According to DFT (PBEsol), LaIn4AgS8 in R3m has an isotropic shear modulus μ (Hill approximation) of 14.15 GPa, a Young's modulus (Voigt–Reuss–Hill average) of 39.58 GPa, a highest zone-center phonon frequency of the computed cell of 337.8 cm-1, a mixing enthalpy with respect to F4̄3m La₅AgS₈ and F4̄3m In₅AgS₈ of 43.90 meV per atom, a ν_H of 0.399 and a polycrystalline longitudinal sound velocity of 4.183 km/s.

According to PET-OMat-S (machine-learned potential), orthorhombic Ir₆Hf₃In₂Mg in Immm, no. 71 has an isotropic shear modulus μ (Hill approximation) of 89.29 GPa, a Young's modulus (Voigt–Reuss–Hill average) of 231.8 GPa, a highest zone-center phonon frequency of the computed cell of 306.7 cm-1, a mixing enthalpy with respect to Fm3̄m MgHfIr₂ and Fm3̄m InHfIr₂ of 7.444 meV per atom, a ν_H of 0.298 and a polycrystalline longitudinal sound velocity of 4.417 km/s.

According to PET-OMat-S (machine-learned potential), BeAg2GeSe4 in I-42m has an isotropic shear modulus μ (Hill approximation) of 23.24 GPa, a Young's modulus (Voigt–Reuss–Hill average) of 60.83 GPa, an elastic stiffness constant C11 of 66.53 GPa, an elastic stiffness constant C12 of 42.92 GPa, an elastic stiffness constant C13 of 42.43 GPa and an elastic stiffness constant C33 of 93.15 GPa.

At the rVV10 level, rhombohedral Mn₃Te₄ in R3̄m, no. 166 shows an isotropic shear modulus μ (Hill approximation) of 15.58 GPa, a Young's modulus (Voigt–Reuss–Hill average) of 40.40 GPa, an elastic stiffness constant C11 of 66.43 GPa, an elastic stiffness constant C12 of 21.32 GPa, an elastic stiffness constant C13 of 19.66 GPa and an elastic stiffness constant C33 of 48.09 GPa.

At the PET-OMat-S+D3(BJ) (machine-learned potential) level, MgGe2O5 in Cmcm shows an isotropic shear modulus μ (Hill approximation) of 74.34 GPa, a Young's modulus (Voigt–Reuss–Hill average) of 194.0 GPa, a ν_H of 0.305, a polycrystalline longitudinal sound velocity of 7.448 km/s, a S-wave velocity of the polycrystalline material of 3.946 km/s and a Θ_D (elastic) of 593.1 K.

According to MACE-MPA-0+D3(BJ) (machine-learned potential), triclinic In₂Sr₂Si₂PN₅ in P1, no. 1 has an isotropic shear modulus μ (Hill approximation) of 36.93 GPa, a Young's modulus (Voigt–Reuss–Hill average) of 97.35 GPa, a ν_H of 0.318, a polycrystalline longitudinal sound velocity of 5.301 km/s, a S-wave velocity of the polycrystalline material of 2.739 km/s and a Θ_D (elastic) of 363.9 K.

According to PET-MAD-S 1.6 (machine-learned potential), Mg3ZnSe4 in R-3m has an isotropic shear modulus μ (Hill approximation) of 36.98 GPa, a Young's modulus (Voigt–Reuss–Hill average) of 94.04 GPa, an elastic stiffness constant C11 of 122.3 GPa, an elastic stiffness constant C12 of 45.71 GPa, an elastic stiffness constant C13 of 37.77 GPa and an elastic stiffness constant C33 of 130.3 GPa.

At the MACE-MPA-0 (machine-learned potential) level, triclinic BaB₂ZrS₃O₃ in P1, no. 1 shows an isotropic shear modulus μ (Hill approximation) of 25.30 GPa, a Young's modulus (Voigt–Reuss–Hill average) of 66.38 GPa, a ν_H of 0.312, a polycrystalline longitudinal sound velocity of 5.023 km/s, a S-wave velocity of the polycrystalline material of 2.625 km/s and a Θ_D (elastic) of 334.6 K.

According to PET-MAD-S 1.6+D3(BJ) (machine-learned potential), tetragonal Ga₃In₂Sb₅ in I4̄m2, no. 119 has an isotropic shear modulus μ (Hill approximation) of 24.38 GPa, a Young's modulus (Voigt–Reuss–Hill average) of 62.34 GPa, an elastic stiffness constant C11 of 83.71 GPa, an elastic stiffness constant C12 of 19.62 GPa, an elastic stiffness constant C13 of 36.43 GPa and an elastic stiffness constant C33 of 69.43 GPa.

According to rVV10, trigonal TiAs₂O₆Br₂ in P3̄, no. 147 has an isotropic shear modulus μ (Hill approximation) of 28.89 GPa, a Young's modulus (Voigt–Reuss–Hill average) of 72.26 GPa, an elastic stiffness constant C11 of 95.63 GPa, an elastic stiffness constant C12 of 23.02 GPa, an elastic stiffness constant C13 of 33.00 GPa and an elastic stiffness constant C33 of 67.90 GPa.

According to PET-MAD-S 1.6 (machine-learned potential), monoclinic Zn₃HgTeSe₃ in Pm, no. 6 has an isotropic shear modulus μ (Hill approximation) of 23.30 GPa, a Young's modulus (Voigt–Reuss–Hill average) of 60.93 GPa, a ν_H of 0.307, a polycrystalline longitudinal sound velocity of 3.692 km/s, a S-wave velocity of the polycrystalline material of 1.947 km/s and a Θ_D (elastic) of 219.6 K.

At the EAM (force field) level, cubic PdPtTi₆ in Pm3̄, no. 200 shows an isotropic shear modulus μ (Hill approximation) of 26.31 GPa, a Young's modulus (Voigt–Reuss–Hill average) of 73.86 GPa, an elastic stiffness constant C11 of 235.3 GPa, an elastic stiffness constant C12 of 73.94 GPa, an elastic stiffness constant C44 of 9.48 GPa and a ν_H of 0.404.

At the PET-OMat-S (machine-learned potential) level, Mg2ScZn in F-43m shows an isotropic shear modulus μ (Hill approximation) of 33.68 GPa, a Young's modulus (Voigt–Reuss–Hill average) of 82.52 GPa, an elastic stiffness constant C11 of 74.19 GPa, an elastic stiffness constant C12 of 37.93 GPa, an elastic stiffness constant C44 of 50.93 GPa and a ν_H of 0.225.

According to PET-OMAD-S (machine-learned potential), Mg3BN3 in P4/mmm has an isotropic shear modulus μ (Hill approximation) of 61.53 GPa, a Young's modulus (Voigt–Reuss–Hill average) of 157.9 GPa, an elastic stiffness constant C11 of 263.0 GPa, an elastic stiffness constant C12 of 32.10 GPa, an elastic stiffness constant C13 of 59.55 GPa and an elastic stiffness constant C33 of 264.9 GPa.

According to DFT (r2SCAN), BaC2 in C2/c has an isotropic shear modulus μ (Hill approximation) of 8.12 GPa, a Young's modulus (Voigt–Reuss–Hill average) of 22.84 GPa, a ν_H of 0.407, a polycrystalline longitudinal sound velocity of 3.677 km/s and a S-wave velocity of the polycrystalline material of 1.454 km/s.

According to EAM (force field), tetragonal NiMoTa₂ in P4/mmm, no. 123 has an isotropic shear modulus μ (Hill approximation) of 66.78 GPa, a Young's modulus (Voigt–Reuss–Hill average) of 177.9 GPa, an elastic stiffness constant C11 of 229.4 GPa, an elastic stiffness constant C12 of 150.9 GPa, an elastic stiffness constant C13 of 145.0 GPa and an elastic stiffness constant C33 of 245.7 GPa.

According to MACE-MPA-0 (machine-learned potential), tetragonal Ga₂Cu₂Zr in I4/mmm, no. 139 has an isotropic shear modulus μ (Hill approximation) of 34.67 GPa, a Young's modulus (Voigt–Reuss–Hill average) of 94.72 GPa, an elastic stiffness constant C11 of 133.9 GPa, an elastic stiffness constant C12 of 114.2 GPa, an elastic stiffness constant C13 of 100.9 GPa and an elastic stiffness constant C33 of 161.2 GPa.

According to PET-OMAD-S (machine-learned potential), tetragonal Ba₄SbBiO in I4mm, no. 107 has an isotropic shear modulus μ (Hill approximation) of 16.76 GPa, a Young's modulus (Voigt–Reuss–Hill average) of 42.51 GPa, an elastic stiffness constant C11 of 54.50 GPa, an elastic stiffness constant C12 of 25.60 GPa, an elastic stiffness constant C13 of 16.73 GPa and an elastic stiffness constant C33 of 49.79 GPa.

According to DFT (PBEsol), monoclinic AlAg₂BTe₂Se₂ in C2, no. 5 has an isotropic shear modulus μ (Hill approximation) of 9.28 GPa, a Young's modulus (Voigt–Reuss–Hill average) of 26.50 GPa, a highest zone-center phonon frequency of the computed cell of 524.6 cm-1, a mixing enthalpy with respect to I4̄ Ag₂AlBSe₄ and I4̄ Ag₂AlBTe₄ of 13.18 meV per atom, a ν_H of 0.428 and a polycrystalline longitudinal sound velocity of 3.564 km/s.

According to DFT (PBEsol), ilmenite-type PbCaO₃ in R3̄, no. 148 has an isotropic shear modulus μ (Hill approximation) of 45.95 GPa, a Young's modulus (Voigt–Reuss–Hill average) of 121.4 GPa, an elastic stiffness constant C11 of 200.5 GPa, an elastic stiffness constant C12 of 108.8 GPa and an elastic stiffness constant C13 of 71.41 GPa.

At the PET-OMAD-S (machine-learned potential) level, BaCaCu in P4/nmm shows an isotropic shear modulus μ (Hill approximation) of 9.93 GPa, a Young's modulus (Voigt–Reuss–Hill average) of 25.68 GPa, an elastic stiffness constant C11 of 44.55 GPa, an elastic stiffness constant C12 of 9.46 GPa, an elastic stiffness constant C13 of 12.15 GPa and an elastic stiffness constant C33 of 31.25 GPa.

At the DFT (PBEsol) level, tetragonal Al₄ScN₅ in I4̄m2, no. 119 shows an isotropic shear modulus μ (Hill approximation) of 81.86 GPa, a Young's modulus (Voigt–Reuss–Hill average) of 214.4 GPa, an elastic stiffness constant C11 of 359.5 GPa, an elastic stiffness constant C12 of 49.11 GPa and an elastic stiffness constant C13 of 152.0 GPa.

At the SevenNet-0 (machine-learned potential) level, tetragonal SnIn₂Te in I4̄2d, no. 122 shows an isotropic shear modulus μ (Hill approximation) of 9.71 GPa, a Young's modulus (Voigt–Reuss–Hill average) of 26.78 GPa, an elastic stiffness constant C11 of 47.21 GPa, an elastic stiffness constant C12 of 33.76 GPa, an elastic stiffness constant C13 of 30.93 GPa and an elastic stiffness constant C33 of 44.44 GPa.

According to PET-OMAD-S (machine-learned potential), orthorhombic ZrHfSi₂ in Amm2, no. 38 has an isotropic shear modulus μ (Hill approximation) of 85.81 GPa, a Young's modulus (Voigt–Reuss–Hill average) of 213.5 GPa, a ν_H of 0.244, a polycrystalline longitudinal sound velocity of 5.642 km/s, a S-wave velocity of the polycrystalline material of 3.283 km/s and a Θ_D (elastic) of 421.8 K.